Computed values

r2SCAN+rVV10 run on titanium niobium sulfide TiNbS4 (space group P2/m) finished: density = 3.85 g/cm^3, energy above the convex hull of competing phases = 24 meV/atom, cohesive energy Ec = 5.35 eV/atom, Fermi-level density of states = 0.39 per eV per atom
r2SCAN+rVV10 run on LiTb2Ir2 (space group Immm) finished: density = 12.06 g/cm^3, energy above the convex hull of competing phases = -1 meV/atom, Fermi-level density of states = 0.37 per eV per atom